Computed values

compound	space group	system	method	remark	result
monoclinic ZrO2	P21/c	La on Zr's site next to N on O's site, charge -1, spin 1/2, on the O site with 4 Zr at a mean 2.21 Å, about C1 symmetry, nucleus: O with 2 Zr at 1.98 to 2.07 Å and 1 La at 2.24 Å, 4.49 Å from the atom with the most spin	PBEsol on HSE06 geometries	this charge is never the stable one	isotropic ¹⁷O HFCC -8.14 MHz; axial component of the ¹⁷O hyperfine tensor, (A∥ − A_iso)/2 -5.19 MHz; C_Q(¹⁷O) 0.99 MHz; local spin population from Voronoi analysis 0.032 electrons
alpha-alumina	-	complex of N on the O site and a Cu interstitial, charge -1, spin 1/2, about C1 symmetry, nucleus: O with 4 Al at 1.85 to 2.08 Å, 2.08 Å from the atom with the most spin	PBEsol on HSE06 geometries	this charge is never the stable one	isotropic ¹⁷O HFCC -158 MHz; axial component of the ¹⁷O hyperfine tensor, (A∥ − A_iso)/2 -12.2 MHz; local spin population from Voronoi analysis 0.094 electrons
m-hafnium oxide	-	complex of Mg on the Hf site and Zr on the Hf site, charge -1, spin 1/2, about C1 symmetry, nucleus: O with 2 Hf at 2.16 to 2.23 Å and 1 Mg at 2.17 Å, with the most spin	hybrid DFT (HSE06)	this charge is never the stable one	isotropic ¹⁷O HFCC -44.4 MHz; axial component of the ¹⁷O hyperfine tensor, (A∥ − A_iso)/2 -127 MHz; C_Q(¹⁷O) -15.1 MHz; EFG asymmetry parameter η 0.08; local spin population from Voronoi analysis 0.868 electrons; s-orbital spin population in the atom's PAW sphere 0.012 electrons
HZO (HfZrO4)	Pc	Au on the Hf site, polar orthorhombic phase, Hf and Zr in alternate (001) planes, charge -2, spin 1/2, about C1 symmetry, nucleus: O with 2 Zr at 2.13 to 2.19 Å, 1 Hf at 2.20 Å and 1 Au at 2.22 Å, 2.22 Å from the atom with the most spin	hybrid DFT (HSE06)	-	isotropic ¹⁷O HFCC -62.3 MHz; axial component of the ¹⁷O hyperfine tensor, (A∥ − A_iso)/2 -14.4 MHz; C_Q(¹⁷O) -2.04 MHz; EFG asymmetry parameter η 0.67; local spin population from Voronoi analysis 0.088 electrons; s-orbital spin population in the atom's PAW sphere 0.008 electrons